Calculated properties

adlayer of vtms on Al/Cu-terminated θ-CuAl2(101), 1.88 nm² cell, vtms: vinyltrimethylsilane, SiC5H12; r2SCAN+rVV10//rev-vdW-DF2 (remark: not checked against measurements); mean adsorption energy per adsorbate (negative if bound) (0.5 per nm²): -0.97 eV; mean adsorption energy per adsorbate (negative if bound) (1.1 per nm²): -1.01 eV; mean adsorption energy per adsorbate (negative if bound) (1.6 per nm²): -0.99 eV; mean adsorption energy per adsorbate (negative if bound) (2.1 per nm²): -1.05 eV; mean adsorption energy per adsorbate (negative if bound) (2.7 per nm²): -0.91 eV